First-principles data

V on Si's site with added H near the interface of nitrided SiO2 on the polar faces of 4H-SiC, 3.1 Å into the 4H-SiC from interface 1, the Si face, (0001), of 4H-SiC against nitrided SiO2 by hybrid DFT (HSE06) (remark: one site in one model; not checked against measurements) -> ΔE_pass (molecular H2 reference, EF at 4H-SiC midgap, negative if exothermic) 0.75 eV
perovskite (BaZrO3)_8 cell with 1 O missing and Na occupying 2 of the Ba positions, lowest-energy configuration found, zero stress, Pmm2, pseudocubic axes a ≤ b ≤ c by DFT-PBEsol (remark: the same calculation in r2SCAN+rVV10 missed its lab check; the cell is polar, so this may be a frozen ferroelectric's response) -> a-axis soft-mode frequency 79 cm^-1, polar soft-mode frequency ωSM along b 36 cm^-1, polar soft-mode frequency ωSM along c 87 cm^-1, fraction of the a-axis ionic permittivity due to the soft mode 0.14, fraction of the b-axis ionic permittivity due to the soft mode 0.28, proportion of the ionic dielectric response along c arising from the soft phonon 0.33
a-InGaZnO (In:Ga:Zn = 2:1:3), Zn atom (bonded to 3 O; to 4 O without the defect; 2.77 Å from the defect) at an O vacancy (charge +2; the missing O was bonded to 1 Ga and 2 Zn; nearest metals Zn at 2.0 Å, Ga at 2.4 Å, Zn at 2.7 Å, Zn at 2.8 Å and Ga at 3.3 Å) by DFT (r2SCAN) (remark: such values missed their lab check; a learned potential made the glass; includes a lasting rearrangement of the glass) -> ⁶⁷Zn quadrupolar coupling constant C_Q 46.8 MHz, ηQ 0.55
cubic rocksalt (B1) Zn0.67Mg0.33O doped with aluminum on 4.17% of the cation sites, charge-balanced by vacancies on 2.08% of the cation sites, fully relaxed, single Zn29Mg16Al2O48 SQS by DFT-PBEsol (remark: not checked against measurements) -> unit-cell parameter a 4.237 Å
H3PO4-induced Y–O bond scission in Y(OH)2(H2O)-OSi(OH)3 (a cluster representing yttrium silicate) in water, 3 additional explicit water molecules, 1 M etchant, pathway in which the metal first binds the incoming group by ωB97M-V/SMD//B3LYP-D4 (remark: this method missed its lab check; the metal has fewer neighbors than in many solids, so may react far more easily than its film; the metal may hold too few waters; ωB97M-V's barriers on metals are below measured ones; forms with a further bridge, which can be much lower, were left out) -> ΔG‡(25 °C, largest rise from reactants or any earlier minimum) 42.9 kJ/mol, decadic logarithm of the Eyring–Polanyi rate per bond in s⁻¹ at 25 °C with etchant at 1 mol dm⁻³ 5.3
substitutionally Cl-doped w-CdSe (P6₃mc), Cl_Se at 1.39% site fraction of the Se sublattice, 2.4×10²⁰ cm⁻³, periodic dopant array, charge state q = 0, cell fixed to the undoped r2SCAN+rVV10 lattice, no SOC by DFT (r2SCAN) (remark: not checked against measurements) -> root-mean-square matrix element for electron scattering by dopants, multiplied by the cell volume, at wavevector transfer 0.30 Å⁻¹ and 0.56 eV from the band edge 120 eV Å³
C (space group Fd-3m), substitutional Re atom, charge 0, spin 1/2, about D2d symmetry, nucleus: C with 4 C at 1.54 to 1.56 Å, 2.97 Å from the atom with the most spin, mean of 4 alike by PBEsol on HSE06 geometries -> carbon-13 contact hyperfine coupling 0.59 MHz, ¹³C anisotropic hyperfine parameter b (A∥ = a + 2b) 0.73 MHz, Voronoi spin population of the atom 0.003 electrons
monoclinic HfO2 (space group P21/c), Mg on Hf's site next to Y on Hf's site, in its lowest form at each charge by DFT (r2SCAN) (remark: its two charges lie on unlike sites or axes; not checked against measurements) -> (−/0) level relative to the valence band maximum 0.39 eV, shift per unit pressure of the (0/-1) defect level measured from the valence band edge, ET − EV 8 meV/GPa, pressure dependence of the (0/-1) level depth below EC, d(EC − ET)/dP -2 meV/GPa
the reaction SiH3CH2CHCH2* → CH2CHCH2* + SiH3* on Ni/Si-terminated NiSi(010) (axes b < a < c) by RPBE//rev-vdW-DF2 (remark: a much lower path may exist) -> activation energy from the adsorbed reactant 1.37 eV, apparent activation energy relative to the gas-phase reactant -0.02 eV
SiF2N(CH3)2* → SiFN(CH3)2* + F* on the Si-terminated Mo5Si3(110) surface by rev-vdW-DF2 (remark: not checked against measurements) -> reaction energy relative to isolated adsorbed species, without coadsorbate interactions 0.48 eV
GaN, F substituting for N complexed with Mn substituting for Ga, charge +1, spin 5/2, about Cs symmetry, nucleus: Ga with 4 N at 1.90 to 1.96 Å, 3.24 Å from the atom with the most spin by PBEsol on HSE06 geometries -> e²qQ/h for ⁶⁹Ga -11.3 MHz, Voronoi spin population of the atom 0.014 electrons
Hf_Si point defect near the HfO2/Si(001) interface, 1.3 Å into the Si from interface 2, the lower (001) face of Si against HfO2, at a site bonded to 4 Si by hybrid DFT (HSE06) (remark: one site in one model; a metastable level; includes a wider rearrangement of the stack; not converged with the cell's size; its depth differs with its charge) -> E(+2/+1) − EV, with EV of Si 1.13 eV, CTL (+2/+1) depth below the Si CBM -0.01 eV, +2/+1 CTL referenced to the VBM of amorphous HfO2 3.99 eV, (+2/+1) charge transition level below the CBM of amorphous HfO2 1.57 eV
densified amorphous SiO2, reaction Si-O + H2 → Si-H + H-O of one molecule with one Si-O bond, at the bond with the lowest transition state found by r2SCAN on r2SCAN+rVV10 geometries (remark: barely checked against measurements; the glass is a bond-switching model; probably about 0.2 eV too low, to judge by coupled cluster on molecules) -> activation energy relative to the molecule's lowest-energy state next to the bond 1.66 eV
beta-Ga2O3, Ti substituting for Ga complexed with the H interstitial, charge +1, spin 1/2, on the Ga site with 6 O at a mean 2.00 Å, about C1 symmetry, nucleus: Ti with 6 O at 1.95 to 2.21 Å, part of the defect and with the most spin by hybrid DFT (HSE06) -> Voronoi spin population of the atom 0.910 electrons, s-orbital spin population in the atom's PAW sphere 0.006 electrons, p-orbital spin population in the atom's PAW sphere 0.006 electrons, atomic d spin population ρd (PAW sphere) 0.879 electrons
α-quartz GeO2 (space group P3121), P substituting for Ge complexed with the Ge vacancy, charge state -3 by DFT (r2SCAN) -> q_Bader(O) for one atom 4.4 Å from the defect center (lower of 2 distinct values at this distance) -1.43 e, q_Bader(O) for one atom 4.4 Å from the defect center (higher of 2 distinct values at this distance) -1.27 e, O Bader charge (one atom, 4.5 Å from the defect center) -1.27 e, O Bader charge (one atom, 5.9 Å from the defect center) -1.26 e, O Bader charge (one atom, 6.1 Å from the defect center) -1.26 e
gas-phase protolysis Ni(tmeda)Cl2 + (CH3)2NNH2 → Ni(CH3N(CH3)NH)(tmeda)Cl + HCl, tmeda: tetramethylethylenediamine by collision-limit rate theory on PBE0-D3(BJ)//ωB97X-D3(BJ) (remark: the same calculation in ωB97M-V missed its lab check on rates; no saddle was found, and the real rate may be far lower; a ground state's spin is unsure) -> log10 k∞ at 100 °C (upper limit, k∞ in cm³ molecule⁻¹ s⁻¹) -29.5, log10 k∞ at 200 °C (upper limit, k∞ in cm³ molecule⁻¹ s⁻¹) -25.6, log10 k∞ at 300 °C (upper limit, k∞ in cm³ molecule⁻¹ s⁻¹) -23.1, log10 k∞ at 400 °C (upper limit, k∞ in cm³ molecule⁻¹ s⁻¹) -21.3
hydroxylated bixbyite Y2O3(111) surface with 3.1 bridging OH groups per nm², O atom (in C5HF6O2; bonded to C, and to Y of the surface; one of 2 alike) of reacted hexafluoroacetylacetone (enol) (split into C5HF6O2 (on Y) and H (on O)), adsorption density 0.52 nm⁻² by PBEsol ΔSCF on r2SCAN+rVV10 geometries (remark: not checked against measurements; other products may be lower; less sure, as electrons probably drifted into a level that the hole pulls down) -> core-level O 1s binding-energy shift relative to O bonded to C in gaseous Hhfac -2.71 eV
fluorine-terminated m-ZrO2(-111) with a F surface density of 18.0 nm⁻², ligand transfer F* + SiBr4 → Br* + SiFBr3, which hands Br to a top Zr atom (originally bonded to 5 F and 3 O), lateral cell area of 1.33 nm² by RPBE//r2SCAN+rVV10 (remark: not checked against measurements; the product has a lower form; the starting site has a lower form; the surface is metastable, as it has a lower form) -> energy change of reaction, separated reactants to products after desorption 1.10 eV, reaction energy of the product desorption step -0.34 eV
Ti single adatom on one-layer MoS2, 3% biaxial stretch by r2SCAN+rVV10 (remark: functionals disagree on its spin) -> minimum adatom–S distance in the ground-state adsorption geometry 2.35 Å, had at the global-minimum site (zero at the clean surface's outermost atom) 1.40 Å, Bader charge at the preferred adsorption site 1.25 e, abs(μ_spin) on the adatom (Hirshfeld, lowest site) 2.00 μB
Ge(110):H (1 H per top Ge), etch step (*Ge)(*GeH)GeF2 + HF(g) → (*GeH)GeF3 + *GeH (HF breaking the Ge-Ge back bond; once the site has reacted with 1 HF), periodic slab with a lateral area of 1.36 nm² by HSE06-D3(BJ)//r2SCAN+rVV10 (remark: r2SCAN+rVV10 missed its lab check on barriers; a higher saddle may lie on the way) -> activation barrier relative to the adsorbed reactants 1.66 eV, energy of the transition state with respect to the infinitely separated reactants 1.31 eV, reverse barrier height 1.75 eV
CoAl (space group Pm-3m), (211) surface, 16.1 Å slab, relaxed in the 1×1 cell, cut between atomic planes 1.15 Å apart, with Co and Al outermost on both sides, for the Co atom 1.12 Å below the outermost atom by DFT (r2SCAN) -> outward relaxation relative to the bulk-terminated position 0.02 Å, displacement parallel to the surface from the ideal bulk site 0.01 Å, q_Bader -1.76 e, nearest Co–Al separation 2.429 Å
NiSi2 (space group Fm-3m), Mn interstitial by RPBE on r2SCAN geometries (remark: not checked against measurements) -> heat of solution of Mn from bulk manganese 0.21 eV
amorphous-phase Zn2SiO4, reaction Zn-O + CH3OH → Zn-OCH3 + H-O of one molecule with one Zn-O bond, one typical reaction site, bond length 1.97 Å, first shell of the attacked Zn: 4 O, of the leaving O: 1 Si and 2 Zn at 117° and 130° to the bond by transition-state theory on r2SCAN+rVV10 (remark: not checked against measurements; a learned potential made the glass; other bonds change too; the search is unsure in glasses with a metal; rough, as the saddle's unstable mode wasn't resolved; leaves out any barrier to the bond's final parting; no tunnelling or back reaction) -> log10 of the rate constant in s⁻¹ from the pre-reaction complex at 400 °C 1.0, log10 of the rate constant in s⁻¹ from the pre-reaction complex at 900 °C 6.0
bulk AlSb (F-43m) in which O substitutes for 6.25% of the Sb (N_O = 1.1×10²¹ cm⁻³), periodic charge-neutral dopants, lattice of the undoped crystal from vdW-corrected r2SCAN (rVV10), site point group 3m, no spin-orbit coupling by HSE06 on r2SCAN geometries (remark: not checked against measurements) -> magnetic moment per dopant atom 1 μB, site-projected magnetic moment of O 0.04 μB, magnetization on the sites adjacent to O 0.15 μB
Ta2AlC (space group P63/mmc), Au migration by the vacancy mechanism, on Al's site, paired with a vacancy of Al by optB86b-vdW on r2SCAN geometries (remark: not checked against measurements) -> binding energy of the solute–vacancy pair (positive values mean binding) -0.10 eV
Pd(111) slab, initially bare, with Cl surface coverage of 11.4 atoms per square nanometre, lateral cell area of 0.79 nm² by r2SCAN+rVV10 (remark: a rebuilt layer, which a real surface needn't reach; its electronic state is in doubt; r2SCAN+rVV10's magnetism here may be an artefact) -> mean net atomic charge (Bader) of added Cl with 2 Pd neighbours -0.35 e, mean Cl-Pd bond length for added Cl bonded to 2 Pd 2.349 Å
H-terminated Si0.5Ge0.5(100)-(2×1) (one H per dimer atom), C atom (in C6H18N3Ti; bonded to 3 H and N; one of 6 alike) of the adsorbed product of the step Si-H* + Ti(NMe2)4 → Si-Ti(NMe2)3* + HNMe2, adsorption density 0.82 nm⁻² by PBEsol ΔSCF on r2SCAN+rVV10 geometries (remark: not checked against measurements; one random arrangement of the alloy; the product may have lower forms) -> shift of the C 1s binding energy relative to C bonded to 3 H and N in gaseous Ti(NMe2)4, mean over 8 alike atoms -0.59 eV
a-InZnO (In:Zn = 1:5), O atom (bonded to 1 In and 3 Zn; 2.87 Å from the defect) at an O vacancy with one H 2.2 Å away (charge -1; as H on metal; the missing O was bonded to 4 Zn; the metals nearest to the vacant site are Zn at 1.6 Å, Zn at 1.6 Å, Zn at 1.9 Å, Zn at 2.3 Å and Zn at 3.4 Å) by DFT (r2SCAN) (remark: such values missed their lab check; a learned potential made the glass; it may ionize in a larger cell; metals trap two of the electrons, and in HSE06 such forms are almost never as stable as charge +1) -> electric quadrupole coupling constant C_Q of the O-17 nucleus 2.99 MHz, ηQ 0.53
uncovered (0001) face of ruthenium, C atom (bonded to H, 2 C and Ni; one of 4 alike) of intact adsorbed NiCp2, adsorption density 0.99 nm⁻² by RPBE ΔSCF on r2SCAN+rVV10 geometries (remark: its lab check passed, but had no case like this; partly dissociated, with a bond stretched by over 18%) -> C 1s core-level binding energy (CLBE, Fermi-level reference, aligned to one measured peak) 284.22 eV
TiSi (space group Pnma), vacancy-assisted Be migration, substituting for Si, with an Si vacancy partner, cell setting b < c < a by DFT (r2SCAN) (remark: not checked against measurements; activation energies built on it missed their lab check) -> migration energy along [010] 2.83 eV, upper bound on the barrier to 3D long-range migration, Em 3.41 eV, energy of the highest solute–vacancy exchange transition state above the lowest-energy solute–vacancy pair 1.53 eV
Ni5Al3 (space group Cmmm), random distribution of aluminum vacancies, 17% of Al sites or 6.2 defects per 100 total sites, initial magnetic moments parallel by DFT-PBEsol -> typical nearest-neighbor distance d(Al–Al) 2.75 Å, typical distance d(Al–Ni) to the closest Ni atom 2.39 Å, typical nearest-neighbor distance d(Ni–Ni) 2.44 Å
MFM capacitor at V = 0 (film: Pca21 Hf0.5Zr0.5O2 (001), both electrodes: Mo (110)), 8-cation-plane ordered-alloy film, bcc Mo electrodes strained to the film's in-plane lattice, abrupt monodomain model, P referenced to cubic fluorite, top electrode's interfacial plane replaced by Ta, polarization directed away from the top interface by TASK on r2SCAN+rVV10 geometries (remark: the same calculation in HSE06 missed its lab check) -> Φn (P pointing away from the interface) 1.57 eV, n-type SBH (polarization into the interface) 1.80 eV, p-type Schottky barrier with polarisation pointing away from the interface 3.78 eV, Schottky barrier for holes ΦBp (P toward the contact) 3.55 eV